Simulation summary

ωB97X-D3(BJ) run on transition state for gas-phase ligand exchange between Pt(CH2CHCH2)2 and BH3 to give PtH(CH2CHCH2) and BH2CH2CHCH2, step 1 of 2 along the singlet reaction coordinate finished: Pt–C separation for the bond that undergoes scission in the reaction = 2.12 Å, Mayer bond order of the Pt–C bond broken in the reaction = 1.50, B–H separation for the bond that undergoes scission in the reaction = 1.24 Å, Mayer bond order of the B–H bond broken in the reaction = 0.89, platinum–hydrogen distance for the bond that the reaction forms = 2.09 Å, Mayer bond order of the Pt–H bond formed in the reaction = 0.06
HISS run on interstitial-type O defect near the boundary of non-crystalline HfO2 on non-crystalline Al2O3, 1.9 Å into the amorphous Al2O3 from interface 1, bonded to 1 Al + 2 Hf at charge +2, bonded to 2 Al + 1 Hf at charge -2, Fermi level at the VBM of amorphous HfO2, against O2 molecules (remark: one site in one model; the defect moves or rebonds away from this site; not converged with the cell's size; its depth differs with its charge; not checked against measurements) finished: ΔEf, charge state +2 = -2.13 eV, ΔEf, charge state -2 = 6.35 eV
r²SCAN run on cubic rhodium silicide (space group P2_13), B20 structure, shear strain on (001) in the [110] direction, with all other stresses relaxed (remark: this method missed its lab check) finished: ideal shear strength (ISS) taken as the first peak in true stress = 15.7 GPa, theoretical strength as a fraction of the shear modulus (τth/μ) = 0.153
DD-PBE0 on HSE06 geometries run on germanium-I, defect pair of a Ge vacancy and a H interstitial defect, at the measured lattice, charge 0, spin 1/2, about Cs symmetry, nucleus: Ge with 3 Ge at 2.46 to 2.48 Å and 1 H at 2.75 Å, with the most spin (remark: probably depends on the cell's size; sensitive to the k-mesh) finished: Voronoi spin population of the atom = 0.239 electrons
r2SCAN-D4/SMD//B3LYP-D4 run on Ge-H bond of GeH3-H broken by aqueous OH⁻ in the presence of N(CH3)4⁺, explicit solvation by 3 extra waters, 1 molar etchant in preassociated form, associative channel (remark: this method missed its lab check; the change with temperature is unreliable; rough, as its top isn't a saddle; ωB97M-V's barriers for Ge and SiGe are far above those from measured etch rates) finished: log10(k_Eyring/s⁻¹) per bond at 80 °C with 1 mol/L pre-associated etchant = -5.2
r2SCAN ΔSCF on HSE06 geometries run on HfO2/SiO2 bilayer on (001)-oriented Si0.75Ge0.25 epitaxially strained to the Si lattice, Si atom (bonded to 1 O at 1.61 Å, 1 Br at 2.23 Å and 2 Ge at 2.36 to 2.37 Å; bonded to the added Br; 0.4 Å into the Si0.75Ge0.25 from the Si0.75Ge0.25/SiO2 interface at the channel's lower face) at a Si dangling bond (backed by two Ge and one O) with added Br (charge 0; 0.6 Å into the amorphous SiO2 from the Si0.75Ge0.25/SiO2 interface at the channel's lower face) in a stack (remark: atoms' shifts narrowly missed their lab check; one small model of the interface; the alloy is an ordered stand-in; the frozen core made Si's shifts 12% too large in test molecules) finished: defect-induced shift in the Si 2p binding energy of the same atom = 0.61 eV
RPBE//rev-vdW-DF2 run on step NH3* → NH2* + H* on hfac-precovered Rh(111) (1.3 hfac/nm²), 1.57 nm² cell, hfac: hexafluoroacetylacetonate (remark: not checked against measurements) finished: surface reaction energy ΔE, each adsorbate in its own cell = 0.61 eV
LDA on r2SCAN+rVV10 geometries run on a shorted capacitor of wurtzite Al0.67Sc0.33N (0001) between Pt(111) electrodes, 8 cation planes thick, ordered alloy with zigzag chains of the rarer cation, fcc Pt strained to fit the film, single domain, with 1/3 F added for each outermost cation at its top interface, polarized away from the top interface (remark: the same calculation in HSE06 missed its lab check; an interface reacted) finished: n-type Schottky barrier with polarisation pointing away from the interface = 1.71 eV, n-type Schottky barrier with polarisation pointing towards the interface = 1.81 eV, EF − EV at the interface that the polarisation points away from = 1.10 eV, hole Schottky barrier height with polarization pointing toward the interface = 1.00 eV